DFT results

[r2SCAN] RuNiNb6 (No. 200): spontaneous magnetization = 0.026 T, degree of spin polarisation at the Fermi energy = 1 %
[r2SCAN] Tl6LaCa5 (No. 65): number of electrons in occupied 5d states per La atom = 2.2, E_F-referenced center of mass of the occupied La 5d partial DOS = -2.10 eV, number of electrons in occupied 4f states per La atom = 0.1, E_F-referenced center of mass of the occupied La 4f partial DOS = -1.06 eV, number of electrons in occupied 6s states per Tl atom = 1.6, E_F-referenced center of mass of the occupied Tl 6s partial DOS = -6.65 eV